Simulation summary

## WSTe [P6$_{3}$mc], P3m1 ordering, 40% unlike pairs
HSE06 results
remark: doubtful: it includes the strain energy of another functional's geometry
energy per atom referenced to the P$\bar{3}$m1-ordered phase with 10% unlike pairs: -14.93 meV/atom